At the r2SCAN level, orthorhombic TaReSi [#46] shows a rigidity modulus of 124 GPa, a Young's modulus of 324 GPa, a Poisson's ratio ν of 0.30, a crystal density of 14.7 g cm⁻³, a B of 271 GPa and a universal elastic anisotropy index of 0.70.

At the r²SCAN+rVV10 level, monoclinic C₁₄H₄N₂O₈Pb₂ [#15] shows a rigidity modulus of 8.0 GPa, a Young's modulus of 21.7 GPa, a Poisson's ratio ν of 0.36, a crystal density of 3.51 g cm⁻³, a B of 24.2 GPa and a universal elastic anisotropy index of 1.5.

At the r2SCAN level, TbWO4Br [P-1] shows a rigidity modulus of 22.6 GPa, a Young's modulus of 58.4 GPa, a Poisson's ratio ν of 0.29, a crystal density of 6.42 g cm⁻³, a B of 44.0 GPa and a universal elastic anisotropy index of 3.3.

At the r2SCAN level, orthorhombic Y₃ScAs₄ [#65] shows a rigidity modulus of 57.6 GPa, a Young's modulus of 141 GPa, a Poisson's ratio ν of 0.22, a crystal density of 5.36 g cm⁻³, a B of 83.3 GPa and a universal elastic anisotropy index of 0.40.

At the r²SCAN+rVV10 level, C4H8N10O4 [P21/c] shows a rigidity modulus of 11.6 GPa, a Young's modulus of 29.9 GPa, a Poisson's ratio ν of 0.29, a crystal density of 1.79 g cm⁻³, a B of 17.1 GPa and a universal elastic anisotropy index of 6.8.

According to r²SCAN+rVV10, monoclinic Y₄SbAs₂Te [#10] has a rigidity modulus of 49.7 GPa, a Young's modulus of 122 GPa, a Poisson's ratio ν of 0.23, a crystal density of 5.86 g cm⁻³, a B of 75.5 GPa and a universal elastic anisotropy index of 0.83.

In experiments on HfF4 (C2/c), the density is 7.1 g/cm³. At the r2SCAN level, HfF4 [P42/m] shows a rigidity modulus of 63.8 GPa, a Young's modulus of 161 GPa, a Poisson's ratio ν of 0.26, a crystal density of 7.11 g cm⁻³, a B of 114 GPa and a universal elastic anisotropy index of 2.9.

According to r2SCAN, rhombohedral Ti₂Fe₃Sb₂ [#160] has a rigidity modulus of 87.0 GPa, a Young's modulus of 195 GPa, a Poisson's ratio ν of 0.12, a crystal density of 7.89 g cm⁻³, a B of 85.5 GPa and a universal elastic anisotropy index of 0.00.

At the r2SCAN level, tetragonal PrCoGe [#129] shows a rigidity modulus of 42.2 GPa, a Young's modulus of 106 GPa, a Poisson's ratio ν of 0.26, a crystal density of 7.34 g cm⁻³, a B of 72.0 GPa and a universal elastic anisotropy index of 0.71.

According to r²SCAN+rVV10, triclinic ZnIn₂SeS₃ [#1] has a rigidity modulus of 20.8 GPa, a Young's modulus of 53.4 GPa, a Poisson's ratio ν of 0.28, a crystal density of 4.56 g cm⁻³, a B of 40.8 GPa and a universal elastic anisotropy index of 1.5.

At the r²SCAN+rVV10 level, Sc7CI12 [R3] shows a rigidity modulus of 16.4 GPa, a Young's modulus of 39.4 GPa, a Poisson's ratio ν of 0.20, a crystal density of 4.96 g cm⁻³, a B of 21.8 GPa and a universal elastic anisotropy index of 0.28.

At the r2SCAN level, monoclinic Pd₅Se₂ [#15] shows a rigidity modulus of 25.6 GPa, a Young's modulus of 72.1 GPa, a Poisson's ratio ν of 0.41, a crystal density of 9.97 g cm⁻³, a B of 127 GPa and a universal elastic anisotropy index of 0.83.

At the r2SCAN level, orthorhombic ZrInSn [#63] shows a rigidity modulus of 52.7 GPa, a Young's modulus of 132 GPa, a Poisson's ratio ν of 0.26, a crystal density of 7.91 g cm⁻³, a B of 88.7 GPa and a universal elastic anisotropy index of 0.71.

At the r2SCAN level, tetragonal CoNiAl₂ [#123] shows a rigidity modulus of 105 GPa, a Young's modulus of 263 GPa, a Poisson's ratio ν of 0.25, a crystal density of 6.14 g cm⁻³, a B of 178 GPa and a universal elastic anisotropy index of 0.82.

According to r2SCAN, trigonal Cs₂NaCrH₆ [#164] has a rigidity modulus of 7.3 GPa, a Young's modulus of 18.0 GPa, a Poisson's ratio ν of 0.24, a crystal density of 2.94 g cm⁻³, a B of 11.6 GPa and a universal elastic anisotropy index of 2.9.

At the r2SCAN level, hexagonal Zr₄BiAs₂P [#187] shows a rigidity modulus of 67.0 GPa, a Young's modulus of 169 GPa, a Poisson's ratio ν of 0.26, a crystal density of 7.33 g cm⁻³, a B of 118 GPa and a universal elastic anisotropy index of 0.74.